Computed values

compound  symmetry  method  density [g cm⁻³]  cohesive energy (E_coh) [eV atom⁻¹]  density of states at the Fermi level [per eV per atom]
AuTe2Cl  Cmcm  r2SCAN+rVV10  7.59  2.88  0.057